Simulation summary

## hydroxylated monoclinic HfO2(-111), with 2.3 terminal OH and 2.3 bridging OH per nm², O atom (in C5O5W; bonded to C; O-C 1.15 Å) of the adsorbed product of the step W(CO)6 → W(CO)5* + CO, coverage 0.76 per nm²
PBEsol ΔSCF on r2SCAN+rVV10 geometries results
remark: its lab check passed, but had no case like this; the product may have lower forms
O 1s core-level binding energy (CLBE, from the surface's pre-adsorption vacuum level, aligned to one measured peak): 537.64 eV
O 1s BE shift from the substrate signal: 2.29 eV